crystal & symmetry & theory & result \\
\hline
Au$_{7}$P$_{10}$I & No. 189 & DFT (r2SCAN) & principal EFG component V$_{zz}$ at the I site 14.1 ×10²¹ V/m²; I-site field-gradient asymmetry parameter 0.00; magnitude of C$_{Q}$(I) 235 MHz; I NQR frequency ν$_{NQR}$ (highest line) 70.5 MHz \\
Sr5Ga2Ge & I4/mcm & DFT (r2SCAN) & principal EFG component V$_{zz}$ at the Ga site -6.94 ×10²¹ V/m²; Ga-site field-gradient asymmetry parameter 0.10; magnitude of C$_{Q}$(Ga) 28.7 MHz; Ga NQR frequency ν$_{NQR}$ (highest line) 14.4 MHz; principal EFG component V$_{zz}$ at the Ge site 1.19 ×10²¹ V/m²; Ge-site field-gradient asymmetry parameter 0.00 \\
MgMnGaO4 & P4122 & r²SCAN+U & principal EFG component V$_{zz}$ at the Mg site -0.33 ×10²¹ V/m²; Mg-site field-gradient asymmetry parameter 0.34; magnitude of C$_{Q}$(Mg) 1.60 MHz; Mg NQR frequency ν$_{NQR}$ (highest line) 0.471 MHz; principal EFG component V$_{zz}$ at the Mn site -4.16 ×10²¹ V/m²; Mn-site field-gradient asymmetry parameter 0.72 \\
CrHf$_{3}$Te$_{8}$ & No. 166 & r²SCAN+rVV10 & principal EFG component V$_{zz}$ at the Cr site -2.00 ×10²¹ V/m²; Cr-site field-gradient asymmetry parameter 0.01; magnitude of C$_{Q}$(Cr) 7.25 MHz; Cr NQR frequency ν$_{NQR}$ (highest line) 3.63 MHz; principal EFG component V$_{zz}$ at the Hf site -9.82 ×10²¹ V/m²; Hf-site field-gradient asymmetry parameter 0.37 \\